DFT results

Al4Zr [Imma] was studied in r²SCAN, where its magnetic moment per atom equals 0.00 μB/atom.
Within r²SCAN, ReWAlO8 [P21/m] is found to have a magnetic moment per atom of 0.00 μB/atom.
Within r²SCAN, BiAuCa [F-43m] is found to have a magnetic moment per atom of 0.00 μB/atom.
Within r²SCAN, PtEr2 [Fm-3m] (remark: 4f moments left out) is found to have a magnetic moment per atom of 0.00 μB/atom.
Within HSE, CrGeTe2 [P4/mmm] is found to have a magnetic moment per atom of 1.01 μB/atom.
Within r²SCAN, Ni2KAs2 [I4/mmm] is found to have a magnetic moment per atom of 0.00 μB/atom.
Within r²SCAN+U, Ba2CuFeO5 [P4/mmm] is found to have a magnetic moment per atom of 0.00 μB/atom.
Within r²SCAN, Re2VSi2 [I4/mmm] is found to have a magnetic moment per atom of 0.19 μB/atom.
Within GGA-PBE, InAg2Sc [Fm-3m] is found to have a magnetic moment per atom of 0.00 μB/atom.
Mo2V2O11 [P-1] was studied in r²SCAN+rVV10, where its magnetic moment per atom equals 0.00 μB/atom.
Ga2CoY [Cmcm] was studied in r²SCAN, where its magnetic moment per atom equals 0.00 μB/atom.
Hf3Si7 [Cmcm] was studied in r²SCAN, where its magnetic moment per atom equals 0.00 μB/atom.
Within r²SCAN, AgPd2K [R-3m] is found to have a magnetic moment per atom of 0.00 μB/atom.
Within GGA-PBEsol, BaNa4O3 [P-6m2] is found to have a magnetic moment per atom of 0.00 μB/atom.
AlPt2 [Fm-3m] was studied in GGA-PBE, where its magnetic moment per atom equals 0.00 μB/atom.
Within r²SCAN+rVV10, LaIr3Si2 [P6/mmm] is found to have a magnetic moment per atom of 0.00 μB/atom.